DFT (PBE) run on WP (space group P-6m2, No. 187), -1.5% biaxial strain in the (0001) plane (remark: without LO-TO splitting) finished: highest zone-center phonon frequency = 405 cm-1
DFT-LDA run on AgScF4 (space group P4/mmm), at 8 GPa finished: volume = 14.5 Å³/atom
DFT-LDA run on MoReS3Se (space group P3m1), +3% biaxial strain in the (0001) plane finished: density of states within about 0.2 eV of the Fermi level = 0.573 states/eV per atom
SevenNet-0+D3(BJ) (machine-learned potential) run on Pb3Zr2TiO9 (space group Pm), +2% biaxial strain in the (001) plane (remark: doubtful) finished: energy relative to the unstrained cell = 5.916 meV/atom, mean in-plane stress, positive in tension = 3.183 GPa
DFT (PBEsol) run on CdTeMoO6, sheet, +3% uniaxial strain in its plane, at right angles to a shortest lattice vector finished: computed smallest direct gap = 3.195 eV
DFT (PBEsol) run on BaSrNb2O6 (space group P4/mmm, No. 123) finished: density = 6.335 g/cm³, mean distance to the nearest neighbour = 2.183 Å, lattice constant a = 4.050 Å, lattice constant c = 8.097 Å, mean distance from the Nb site to its 6 nearest neighbours = 2.025 Å
MACE-MPA-0 (machine-learned potential) run on CuGaSeTe (space group P4/mmm, No. 123) finished: volume = 21.1 Å³/atom
WC run on W3Co3SnGeSi2 (space group Pm, No. 6) finished: density of states within about 0.2 eV of the Fermi level = 0.635 states/eV per atom
GFN1-xTB (tight binding) run on Ir2CoNi5Si8 (space group Pm, No. 6), +2% uniaxial strain along [010] (remark: doubtful: it relaxed to a cell whose proportions differ from the given one's by over 8%) finished: volume = 14.1 Å³/atom
PET-OMAD-S (machine-learned potential) run on In3GaSe3S, nanosheet, -0.75% biaxial strain in its plane finished: energy relative to the unstrained cell = 0.873 meV/atom, mean in-plane stress, positive in tension = -0.576 N/m
DFT (PBE) run on Sb2AsPO10 (space group C2, No. 5), +0.75% uniaxial strain along [001] finished: lattice constant a = 6.887 Å, lattice constant b = 8.453 Å, lattice constant c = 7.242 Å, density = 4.453 g/cm³, mean distance to the nearest neighbour = 1.726 Å, shortest distance from As to its first shell of neighbours = 1.708 Å
DFT (PBEsol) run on ordered Ti5Ge2.5Si0.5 (space group Amm2, No. 38) finished: formation energy = -0.78 eV/atom